Simulation summary

crystal & space group & case & method & remark & result \\
\hline
tetragonal Zn$_2$CaSi$_2$ & I4/mmm, No. 139 & - & r²SCAN & - & density of electronic states g(E) within roughly 0.2 eV on either side of the Fermi level 0.170 states/eV per atom \\
Nb2Mn3Sn & R-3m & - & BLYP & - & density of electronic states g(E) within roughly 0.2 eV on either side of the Fermi level 1.201 states/eV per atom; spin polarization near E$_F$ 40.91 %; maximum local spin moment 1.430 μB \\
W3Ir5 & Amm2 & - & MS2 & - & density of electronic states g(E) within roughly 0.2 eV on either side of the Fermi level 0.549 states/eV per atom \\
hexagonal AlC$_2$ & P6/mmm, No. 191 & at the lattice parameters of AlB$_2$ & LDA & - & density of electronic states g(E) within roughly 0.2 eV on either side of the Fermi level 0.429 states/eV per atom; average electron speed at the Fermi level 8.491 10⁵ m/s \\
rhombohedral RhCe$_2$ & R$\bar{3}$m, No. 166 & - & TM & - & density of electronic states g(E) within roughly 0.2 eV on either side of the Fermi level 2.541 states/eV per atom; average electron speed at the Fermi level 1.484 10⁵ m/s \\
rhombohedral Co$_3$Sr$_2$Ge & R$\bar{3}$m, No. 166 & - & PBEsol+SOC & - & density of electronic states g(E) within roughly 0.2 eV on either side of the Fermi level 1.200 states/eV per atom; maximum local spin moment 0.830 μB; magnitude of the largest atomic orbital magnetic moment 0.097 μB \\
Hf2Ge & I4/mcm & +1% uniaxial strain along [110], other dimensions held & r2SCAN+SOC & - & density of electronic states g(E) within roughly 0.2 eV on either side of the Fermi level 0.321 states/eV per atom; strain energy E$_s$ 1.541 meV atom⁻¹; uniaxial stress (+ tensile, − compressive) 2.543 GPa \\
tetragonal Ir$_2$RhNb & P4/mmm, No. 123 & - & r²SCAN & - & density of electronic states g(E) within roughly 0.2 eV on either side of the Fermi level 0.379 states/eV per atom; average electron speed at the Fermi level 6.478 10⁵ m/s \\
tetragonal CuCaBa & P4/nmm, No. 129 & - & vdW-DF-cx & - & density of electronic states g(E) within roughly 0.2 eV on either side of the Fermi level 1.007 states/eV per atom \\
orthorhombic Al$_2$Ru$_3$Ti & Cmmm, No. 65 & - & r2SCAN+SOC & - & density of electronic states g(E) within roughly 0.2 eV on either side of the Fermi level 0.695 states/eV per atom \\
orthorhombic Ir$_2$ZrSc & Cmmm, No. 65 & - & r²SCAN & - & density of electronic states g(E) within roughly 0.2 eV on either side of the Fermi level 0.471 states/eV per atom; average electron speed at the Fermi level 5.662 10⁵ m/s; unscreened plasma energy averaged over polarisation directions 5.450 eV; ρ$_{0λ}$ averaged over transport directions 11.58 10⁻¹⁶ Ω m² \\
tetragonal InAu & I4$_1$/amd, No. 141 & - & WC & - & density of electronic states g(E) within roughly 0.2 eV on either side of the Fermi level 0.404 states/eV per atom \\
tetragonal Al$_3$Ru$_2$Ca & P4/mmm, No. 123 & - & rev-vdW-DF2 & - & density of electronic states g(E) within roughly 0.2 eV on either side of the Fermi level 0.585 states/eV per atom \\
tetragonal GaZnTiTa & I$\bar{4}$m2, No. 119 & at the lattice parameters of ZrTiZnGa & PBEsol & - & density of electronic states g(E) within roughly 0.2 eV on either side of the Fermi level 0.612 states/eV per atom; average electron speed at the Fermi level 4.055 10⁵ m/s; unscreened plasma energy averaged over polarisation directions 4.284 eV; basal-plane Drude plasma energy ħω_p 4.865 eV; c-axis Drude plasma frequency 2.777 eV; ρ$_{0λ}$ averaged over transport directions 12.39 10⁻¹⁶ Ω m² \\
cubic AgCuZrMg & F$\bar{4}$3m, No. 216 & at the lattice parameters of MgZrAuAg & LDA & - & density of electronic states g(E) within roughly 0.2 eV on either side of the Fermi level 0.508 states/eV per atom; average electron speed at the Fermi level 4.555 10⁵ m/s \\
tetragonal AgFeO$_4$ & I$\bar{4}$, No. 82 & at the lattice parameters of RuAgO$_4$ & PBEsol & - & density of electronic states g(E) within roughly 0.2 eV on either side of the Fermi level 0.593 states/eV per atom; spin polarization near E$_F$ 90.60 %; maximum local spin moment 0.720 μB \\
ScAlSi & I4/mmm & on the lattice of ScAlGe & LDA & - & density of electronic states g(E) within roughly 0.2 eV on either side of the Fermi level 0.421 states/eV per atom \\
trigonal Cu$_2$PbSrO$_2$Te$_2$ & P3m1, No. 156 & - & HSEsol+SOC & - & density of electronic states g(E) within roughly 0.2 eV on either side of the Fermi level 0.361 states/eV per atom \\
hexagonal ordered Mo$_{0.75}$W$_{0.25}$N & P$\bar{6}$m2, No. 187 & +1.6% strain applied along the [11$\bar{2}$0] axis & revTPSS & - & density of electronic states g(E) within roughly 0.2 eV on either side of the Fermi level 0.525 states/eV per atom \\
trigonal TiV$_2$SiC$_4$ & P3m1, No. 156 & at the lattice parameters of Ta$_2$TiSiC$_4$ & r²SCAN & - & density of electronic states g(E) within roughly 0.2 eV on either side of the Fermi level 0.538 states/eV per atom \\
trigonal La$_3$GeS$_2$ & P$\bar{3}$m1, No. 164 & - & PBEsol & - & density of electronic states g(E) within roughly 0.2 eV on either side of the Fermi level 0.525 states/eV per atom; G$_{VRH}$ 38.86 GPa; Young's modulus (Voigt–Reuss–Hill average) 99.09 GPa; c$_{11}$ 125.0 GPa; c$_{12}$ 42.86 GPa; c$_{13}$ 57.34 GPa \\
HfTe2 & P-3m1 & at 1 GPa & optB88-vdW & - & density of electronic states g(E) within roughly 0.2 eV on either side of the Fermi level 0.199 states/eV per atom; average electron speed at the Fermi level 3.730 10⁵ m/s \\
NbRuMo4 & P3m1 & - & PBEsol & - & density of electronic states g(E) within roughly 0.2 eV on either side of the Fermi level 0.781 states/eV per atom; G$_{VRH}$ 110.4 GPa; Young's modulus (Voigt–Reuss–Hill average) 291.2 GPa; c$_{11}$ 412.9 GPa; c$_{12}$ 199.2 GPa; c$_{13}$ 200.4 GPa \\
L12 Pd$_3$Cr & - & strained +2.25% in shear between [110] and [001] & r²SCAN & not the ground state & density of electronic states g(E) within roughly 0.2 eV on either side of the Fermi level 1.361 states/eV per atom; average electron speed at the Fermi level 2.710 10⁵ m/s; spin polarization near E$_F$ 50.81 %; maximum local spin moment 3.438 μB; strain energy E$_s$ 1.935 meV atom⁻¹; shear stress τ 1.891 GPa \\
tetragonal BAl$_4$N$_2$As$_3$ & I$\bar{4}$m2, No. 119 & - & HSE06 & - & density of electronic states g(E) within roughly 0.2 eV on either side of the Fermi level 0.082 states/eV per atom \\
TiIrRhGa & I-4m2 & - & HSE06 & - & density of electronic states g(E) within roughly 0.2 eV on either side of the Fermi level 0.206 states/eV per atom; average electron speed at the Fermi level 8.352 10⁵ m/s \\
Ti3O & R-3c & - & PBEsol & - & density of electronic states g(E) within roughly 0.2 eV on either side of the Fermi level 0.559 states/eV per atom \\
Ti2Mn3Fe & R-3m & on the lattice of Sc2Mn3Fe & PBEsol & - & density of electronic states g(E) within roughly 0.2 eV on either side of the Fermi level 1.049 states/eV per atom; spin polarization near E$_F$ -2.85 %; maximum local spin moment 1.702 μB \\
trigonal SrAl$_2$SiSn & P3m1, No. 156 & - & PBEsol & - & density of electronic states g(E) within roughly 0.2 eV on either side of the Fermi level 0.219 states/eV per atom; G$_{VRH}$ 20.43 GPa; Young's modulus (Voigt–Reuss–Hill average) 54.23 GPa; c$_{11}$ 91.17 GPa; c$_{12}$ 45.14 GPa; c$_{13}$ 29.51 GPa \\
monoclinic BiBaAs & P2$_1$/m, No. 11 & - & HISS & doubtful & density of electronic states g(E) within roughly 0.2 eV on either side of the Fermi level 0.267 states/eV per atom \\
tetragonal PbZn$_2$YMg & I$\bar{4}$m2, No. 119 & - & PBEsol & - & density of electronic states g(E) within roughly 0.2 eV on either side of the Fermi level 0.248 states/eV per atom \\
tetragonal In$_2$Pd & I4/mcm, No. 140 & +1.6% isotropic strain within the (100) plane & r2SCAN+rVV10+SOC & - & density of electronic states g(E) within roughly 0.2 eV on either side of the Fermi level 0.368 states/eV per atom \\